Y_Hf + V_O complex at the (010)-plane 180° domain wall in Pca2₁ orthorhombic HfO2, tetragonal mode preserved across the wall, polar layers in registry, q = +1, defect pair at (0, 0, 0) and (-0.25, -0.25, 0.25) in the nonpolar parent cell, 3-fold coordinated O site, one pair per 53 Å² of wall by r2SCAN+rVV10 (remark: not checked against measurements; uncorrected for its images' field, which can attract the wall) -> absolute difference in defect energy between the two domains 0.110 eV
O vacancy at the 180° domain wall on (100) in polar orthorhombic (Pca2₁) HfO2, tetragonal mode preserved across the wall, polar layers in registry, charge state 0, defect at (0.25, 0.25, 0.25) in the nonpolar parent cell, 4-fold coordinated O site, one defect per 51 Å² of wall by r2SCAN+rVV10 (remark: not checked against measurements) -> absolute difference in defect energy between the two domains 0.003 eV
substitutional Al on the Hf site at the 90° head-to-tail (011) domain wall of orthorhombic Pca2_1 HfO2, b–c exchange twin via (a,c,b), q = -1, defect at x = 0, y = 0, z = 0 in the non-polar parent cell, areal defect density on the wall 1/(74 Å²) by r2SCAN on r2SCAN+rVV10 geometries (remark: not checked against measurements; the periodic cell distorts the wall's potential step; uncorrected for its images' field, which can attract the wall) -> absolute difference in defect energy between the two domains 0.001 eV
Y in place of Hf paired with a vacancy of O at the 180° domain wall on (010) in polar orthorhombic (Pca21) Hf0.5Zr0.5O2, with the tetragonal pattern kept and the polar layers in register, cations ordered in planes that alternate along c, charge +1, defect at (0, 0, 0) and (-0.25, -0.25, 0.25) of the non-polar parent's cell, 3-fold O site, one defect per 53 Å² of wall by PBEsol on r2SCAN+rVV10 geometries (remark: not checked against measurements; uncorrected for its images' field, which can attract the wall) -> absolute difference in defect energy between the two domains 0.062 eV
La_Hf + V_O complex at the (010)-plane 180° domain wall in Pca2₁ orthorhombic HfO2, Pbca-like wall with tetragonal mode reversed and polar layers in registry, q = +1, defect pair at (0, 0, 0) and (0.25, -0.25, 0.25) in the nonpolar parent cell, 3-fold coordinated O site, one pair per 53 Å² of wall by LDA on r2SCAN+rVV10 geometries (remark: not checked against measurements; the defect's form is only metastable; uncorrected for its images' field, which can attract the wall) -> absolute difference in defect energy between the two domains 0.301 eV
Sr_Hf + V_O complex at the (010)-plane 180° domain wall in Pca2₁ orthorhombic HfO2, tetragonal mode preserved across the wall, polar layers in registry, q = 0, defect pair at (0, 0, 0) and (0.25, -0.25, -0.25) in the nonpolar parent cell, 3-fold coordinated O site, one pair per 53 Å² of wall by r2SCAN+rVV10 (remark: not checked against measurements; the defect's form is only metastable; the defect changes its form as the wall passes) -> absolute difference in defect energy between the two domains 0.428 eV
N(O) substitutional point defect at the 180° domain wall with (100) wall plane in FE orthorhombic Pca2_1 HfO2, tetragonal mode preserved across the wall, polar layers in registry, charge state -1, defect at (0.25, 0.25, 0.25) in the nonpolar parent cell, 4-fold coordinated O site, one defect per 51 Å² of wall by LDA on r2SCAN+rVV10 geometries (remark: not checked against measurements; uncorrected for its images' field, which can attract the wall) -> absolute difference in defect energy between the two domains 0.005 eV
Al in place of Zr paired with a vacancy of O at the 180° domain wall on (100) in polar orthorhombic (Pca21) ZrO2, with the tetragonal pattern reversed and the polar layers in register, charge +1, defect at (0, 0, 0) and (0.25, -0.25, 0.25) of the non-polar parent's cell, 3-fold O site, one defect per 51 Å² of wall by r2SCAN+rVV10 (remark: not checked against measurements; the defect changes its form as the wall passes; uncorrected for its images' field, which can attract the wall) -> absolute difference in defect energy between the two domains 0.012 eV